| crystal | space group | functional | electron effective mass m* [mₑ] |
|---|---|---|---|
| Mg6SeS5 | C2/m | r2SCAN | 0.35 |
| RaSr2P2 | P-3m1 | r²SCAN+rVV10 | 0.73 |